DFT results

Calculations on an arsenic–hydrogen defect pair (As_N–H_i) in wurtzite gallium nitride (P63mc) (charge 0, spin 1/2, about Cs symmetry, nucleus: H with 1 N at 1.06 Å and 1 Ga at 1.82 Å, part of the defect, 1.82 Å from the atom with the most spin) with HSE06 hybrid DFT (remark: this charge is never the stable one) yield a smallest-magnitude principal value of the ¹H hyperfine tensor of 30.2 MHz, a ¹H hyperfine parameter A2 (principal values ordered by magnitude) of -87.9 MHz and a ¹H HFC Azz (principal value of largest magnitude) of -88.1 MHz.
With HSE06 hybrid DFT, we obtain for La on Zr's site next to interstitial H in HfZrO4 (Pc) (polar orthorhombic phase, Hf and Zr in alternate (001) planes, charge +1, spin 1/2, about C1 symmetry, nucleus: H with 1 O at 0.97 Å, 1 Hf at 2.40 Å, 1 Zr at 2.48 Å and 1 La at 2.92 Å, part of the defect, 5.01 Å from the atom with the most spin) (remark: a lower, rearranged state exists) a smallest-magnitude principal value of the ¹H hyperfine tensor of -0.29 MHz, a ¹H hyperfine parameter A2 (principal values ordered by magnitude) of -0.73 MHz and a ¹H HFC Azz (principal value of largest magnitude) of 1.05 MHz.